First-principles data

compound, space group, system, method, remark, result
Hg2BeTe3, Cmc21, interstitial Br, r2SCAN+rVV10, -, excess volume of the cell with one added Br atom over the pristine cell 36.2 Å³; change in total magnetic moment of the cell on adding one Br atom 0.00 μ_B
BiScS2 (30-1) surface, C2/c, -, r2SCAN+rVV10, -, work function 4.71 eV
Sc2Ti3Si4, P2_1/c, -, DFT-r2SCAN, -, V/N 16.4 Å3/atom
ordered Mg0.75Cd0.25S, Pmn2_1, -, DFT-r2SCAN, -, bulk modulus K 60 GPa
Zr3Ag4Zn2, Cccm, -, DFT-r2SCAN, -, V/N 17.9 Å3/atom
Na2AgP, P6_3/mmc, "neutral vacancy on the silver sublattice, Ag-rich limit", DFT-r2SCAN, -, E_f 0.36 eV
Mn2Sb3O6Cl, P2/c, -, r2SCAN+U+rVV10, -, formation enthalpy -1.67 eV/atom
PrAsTe, Pnma, (102) surface, DFT-r2SCAN, -, surface formation energy 0.72 J/m²
TiWRe, I4mm, -, r2SCAN+rVV10, -, magnetization M 0.00 Bohr magnetons per atom
ordered SrSe0.5S0.5, R-3m, -, a fit to the RPA's screening (on r2SCAN's bands), -, inverse screening radius 1.23 Å⁻¹
Cu2BeSnTe4, I-4, -, HSEsol, -, computed minimum direct band gap 1.09 eV; mass density 6.04 g/cm^3; E_compound − E_competing phases -6 meV/atom
ordered Ba0.5Ca0.5O, Pnma, -, DFT-r2SCAN, -, formation enthalpy -2.93 eV/atom
Sr16Rh8Ta7SbO48, I4/m, -, r2SCANh, -, computed electronic band gap 2.33 eV
Sr16ZrGe15O48, Fm-3m, -, r2SCANh, -, computed electronic band gap 2.44 eV
ordered Ba0.25Sr0.75TiO3, I4mm, hydrogen interstitial defect, "the study of a defect (r2SCAN, against HSE06's band edges)", -, mid-gap defect formation energy in the most favourable chemical-potential limit 0.44 eV
HfS3, P21/m, -, r2SCAN+rVV10, -, formation enthalpy -1.39 eV/atom
Hf5N4, I4/m, -, DFT-r2SCAN, -, V/N 12.8 Å3/atom
Ta4Nb4Ru (332) surface, I4/mmm, -, DFT-r2SCAN, -, surface formation energy 2.82 J/m²
K2Ni3F8, R-3m, -, r2SCAN+U, -, V/N 14.9 Å3/atom
Hf3Cu4Ge2, P-62m, -, DFT-r2SCAN, -, shear modulus 83 GPa; Young's modulus of elasticity 210 GPa
Tb4Se5, I4/m, -, r2SCAN+rVV10, 4f levels left out, computed electronic band gap 0.00 eV
Ba4Ga2O7, P2_1/c, -, DFT-r2SCAN, -, magnetization M 0.00 Bohr magnetons per atom
half-Heusler ErAuPb, -, -, DFT-r2SCAN, -, formation enthalpy -0.81 eV/atom
LiNbO3-type ZnSnO3, -, -, "derived from HSE06, and from the study of doping limits (r2SCAN, against HSE06's band edges)", -, width of the Fermi-level window between the doping limits 2.12 eV
Mo2Ge2C, P63/mmc, "(0001) surface, slab: large", the study of adsorption in BEEF-vdW (on RPBE's structures), -, σ_BEEF-vdW(ΔE_ads(H)) 0.11 eV; σ_BEEF-vdW(ΔE_ads(N)) 0.32 eV; spread of the difference between the H* and N* binding energies across the BEEF-vdW ensemble 0.24 eV
Gd2ZrO5 (110) surface, Cmcm, -, DFT-r2SCAN, -, ionization energy 5.64 eV
LaInO, P4/nmm, -, DFT-r2SCAN, -, V/N 24.8 Å3/atom
BaGa(BO3)F2, P6_3/m, substitutional arsenic on the fluorine site, "r2SCAN, against HSE06's band edges", -, defect emission peak energy 2.74 eV; classical capture barrier height in the configuration coordinate diagram 1.88 eV
LaNiCuSn2, P4/nmm, "(103) surface, no spin", DFT-r2SCAN, -, work function 3.97 eV
ZrFeCo (001) surface, Imma, -, DFT-r2SCAN, -, surface formation energy 2.38 J/m²
YSb3O9 (10-2) surface, P2_1/m, -, DFT-r2SCAN, -, ionization energy 6.72 eV
Ga2Ge2O7, P2_1/c, -, DFT-r2SCAN, -, magnetization M 0.00 Bohr magnetons per atom